WC gives NbNi2 [Fd-3m] an electronic DOS in a window of about ±0.4 eV centered on the Fermi energy of 1.423 states/eV per atom.